With r²SCAN, we obtain for the (10-1) facet of monoclinic Y9Co8Ga2Al5 (space group Pm, #6) a γ_surf of 1.30 J m⁻².